Crystal	Symmetry	experimental value	Method	Remark	Formation energy per atom [eV per atom]
alpha-quartz SiO2	P3221	formation enthalpy -910.94 kJ/mol (alpha, 298 K)	LAK	-	-3.07
tetragonal InLiO	#123	-	DFT-PBEsol	-	-1.20
tetragonal In2GaAs3	#119	-	PBE+D3	-	-0.27
trigonal PbGe2S3	#164	-	PW91	doubtful: it includes the strain energy of another functional's geometry	-0.31
trigonal PtNiSi	#156	-	MACE-MPA-0 (machine-learned potential)	-	-0.52
monoclinic Pt2PdNiSi4	#6	-	PET-OMat-S (machine-learned potential)	-	-0.57
trigonal FeCo2Si6	#164	-	DFT-PBEsol	-	-0.52
orthorhombic ordered Hf0.5Ti0.5C	#59	-	DFT-r2SCAN	doubtful: it includes the strain energy of another functional's geometry	-1.06
cubic NaS (sodium disulfide)	#225	Na2S2 (P-62m): formation enthalpy -94.9 kcal/mol, or -1.03 eV/atom (298 K)	PET-OMat-S (machine-learned potential)	-	-0.34
tetragonal Gd2AuSn4	#115	-	DFT-PBEsol	-	-0.60
tetragonal MgLuIn3Zn3	#115	-	DFT-PBEsol	-	-0.16
orthorhombic ErGd2Ni	#62	-	PBE+U	-	-0.21
orthorhombic SnBi2Te4	#66	SnBi2Te4 (R-3m): formation enthalpy -170.5 kJ/mol, or -0.2524 eV/atom (298 K, EMF)	PET-OMAD-S (machine-learned potential)	-	-0.14
trigonal NbMoSSe3	#156	-	PBE+D3(BJ)	-	-0.84
tetragonal ZnGeO2	#129	-	SevenNet-l3i5 (machine-learned potential)	doubtful: it includes the strain energy of another functional's geometry	-1.01
tetragonal Cs2Ag2TiSe4	#132	-	DFT-PBEsol	-	-0.95
trigonal Cu2SbBr	#156	-	PBE+D4	-	0.01
PdBi2S6	C2/m	-	rev-vdW-DF2	-	-0.31
rhombohedral Sb2STe2	#160	-	r2SCAN+rVV10	-	-0.16
cubic GeNiSi	#216	-	MACE-MPA-0 (machine-learned potential)	-	-0.21
Sn2Si6C7Ge	P3m1	-	r2SCAN+rVV10	doubtful: it includes the strain energy of another functional's geometry	0.20
hexagonal AuMnP	#189	-	MACE-MPA-0 (machine-learned potential)	-	0.06
CsCl-type RhIn	-	-	DFT-r2SCAN	doubtful: it includes the strain energy of another functional's geometry	-0.52
WN	P63mc	WN (phase not stated): formation enthalpy -24 kJ/mol, or -0.124 eV/atom	DFT-PBEsol	-	-0.21
tetragonal MgGeSi2P4	#82	-	DFT-PBE	-	-0.17
orthorhombic ordered Zr0.75Ti0.25O2	#25	-	DFT-PBEsol	-	-3.39
tetragonal InGaScSb3	#107	-	rev-vdW-DF2	doubtful: it includes the strain energy of another functional's geometry	-0.25
rhombohedral Mn2NCl	#166	-	DFT-PBE	not the ground state	-0.20
orthorhombic MnCoNi6	#25	-	DFT-r2SCAN	doubtful: it includes the strain energy of another functional's geometry	-0.07
monoclinic ordered Mg0.25Cd0.25Zn0.5O	#6	-	DFT-PBE	doubtful: it includes the strain energy of another functional's geometry	-1.59
rhombohedral AsGaSe2Te	#160	-	PET-MAD-S 1.6 (machine-learned potential)	doubtful: it includes the strain energy of another functional's geometry	-0.18
rhombohedral Mg4Pt4NiSn6	#160	-	DFT-PBE	-	-0.57